Computed values

We ran ωB97M-V//ωB97X-D3(BJ) on dissociative electron ionisation of an isolated LaF3 molecule giving neutral LaF2, F⁺ and 2 outgoing electrons (remark: not checked against measurements) and found that its thermochemical threshold at 0 K is 24.17 eV. We ran HSE06-D3(BJ)//r2SCAN+rVV10 on the ligand transfer F* + Ga(CH3)3 → CH3* + GaF(CH3)2, which hands CH3 to a top Ga atom (originally bonded to 3 F and 2 O) on fluorinated β-Ga2O3(010) with 11.6 F/nm² (1.37 nm² cell) (remark: r2SCAN+rVV10 missed its lab check on barriers; no saddle was found; the barrier from the intact adsorbed state is unknown; the product has a lower form; the surface is metastable, as it has a lower form) and found that its overall energy barrier, desorption included (largest energy rise from any state to any later state) is 2.87 eV. We ran r²SCAN on an In atom (neighbours O at 2.06, 2.06, 2.11 and 2.14 Å; nearest metal Ga at 3.02 Å; 2.18 Å from the defect) at an O vacancy (charge +1; the missing O was bonded to 3 In; nearest metals In at 1.9 Å, In at 2.0 Å, In at 2.2 Å, Zn at 3.1 Å and In at 3.2 Å) in amorphous InGaZnO4 (remark: a learned potential made the glass; it may ionize in a larger cell; this form is never the stable one in HSE06) and found that its s contribution to the local spin moment in the PAW sphere is 0.008 electrons, its p-orbital spin population in the atom's PAW sphere is 0.004 electrons and its d-projected spin population within the atomic PAW sphere is 0.003 electrons. We ran HSE06-D3(BJ)//r2SCAN+rVV10 on the reaction Cl* + H* → HCl(g) (recombinative desorption) at neighbouring atoms of two dimers in one row (Ge-Cl and Ge-H) on otherwise clean germanium (001)-(2×1) surface (2.56 nm² cell) (remark: r2SCAN+rVV10 missed its lab check on barriers) and found that its reaction barrier is 1.38 eV, its reverse activation energy from the adsorbed products is 0.06 eV and its overall activation energy, largest rise from any state to a later one, with desorption included is 1.71 eV. When an isolated neutral Sc–Sb atom pair (lowest electronic state found, head-on collision, by centre-of-mass energy) is calculated with scalar-relativistic LDA (remark: not checked against measurements), the r_min at 1 eV is 1.908 Å, the r_min at 3 eV is 1.832 Å, the r_min at 10 eV is 1.656 Å, the r_min at 30 eV is 1.417 Å, the r_min at 100 eV is 1.125 Å and the r_min at 300 eV is 0.851 Å. When tetragonal ZrO2 in P42/nmc with La at 12.5% and Ge at 6.25% of the cation sites and O vacancies at 3.12% of the O sites for charge neutrality (stress-free, one quasi-random Zr26La4Ge2O62 cell) is calculated with HSE06 on r2SCAN+rVV10 geometries (remark: not checked against measurements; the tetragonal cell is distorted, and is tetragonal only on average), the calculated energy band gap (counting any defect levels) is 5.37 eV. When the aqueous conversion of [Sc(H2O)7]³⁺ (capped octahedral, singlet) to [Sc(H2O)8]³⁺ (square antiprismatic, singlet) (balanced by liquid water) is calculated with ωB97M-V/SMD//B3LYP-D4 with no outer waters (remark: not checked against measurements), the standard-state Gibbs free energy change (25 °C) is 6.5 kJ/mol. We ran r²SCAN on an O atom (bonded to 1 In and 2 Ga; 3.39 Å from the defect) at an O vacancy holding one H (charge +1; as H on metal; the missing O was bonded to 3 Ga; nearest metals Ga at 1.7 Å, Ga at 1.9 Å, Ga at 2.0 Å, Zn at 3.5 Å and Zn at 3.5 Å) in amorphous In-Ga-Zn oxide (In:Ga:Zn = 1:3:2) (remark: not checked against measurements; a learned potential made the glass; without the cell's charged background, about 0.2 eV higher per unit of positive charge; with the core hole its sign may differ) and found that its O 1s BE shift (initial state only) vs. mean O BE of the defect-free film is 0.40 eV and its defect-induced initial-state shift in the O 1s binding energy of the same atom is 0.16 eV. When Sb_P in free-standing monolayer phosphorene is calculated with rev-vdW-DF2, the lowest-energy charge state for a mid-gap Fermi level is 0.00 e. When a free-standing TiO2(110) thin film (rutile, P42/mnm, 4 cation layers) (2×1 cell, with 1 H2O taken up on each face per 38 Å² cell) is calculated with r2SCAN+rVV10 (remark: not checked against measurements; sensitive to the arrangement of H; the k-mesh can miss a band edge), the E_vac − E_VBM averaged over both surfaces is 6.58 eV, the mean electron affinity of the two faces is 4.12 eV and the calculated energy band gap (counting any surface states) is 2.47 eV. When the gas-phase reaction Si(allyl)(OMe)3 → Si(OMe)3 + allyl is calculated with a collision-limit estimate on PBE0-D3(BJ) (remark: not checked against measurements), the log10(k∞,max/s⁻¹) at 200 °C is -15.8, the log10(k∞,max/s⁻¹) at 300 °C is -9.6 and the log10(k∞,max/s⁻¹) at 400 °C is -5.3. We ran rev-vdW-DF2//r2SCAN+rVV10 on the reaction O(surface) + 2 HBr(g) → 2 Br(surface) + H2O(g) on initially bare α-Al2O3(0001), after replacing 2.9 O per nm² by 2 Br each (1.37 nm² cell) (remark: not checked against measurements; a rebuilt layer, which a real surface needn't reach) and found that its mean reaction energy between zero coverage and this coverage is -1.54 eV and its average ΔE of reaction over the coverage range from 0.7 per nm² to the present coverage is -1.50 eV.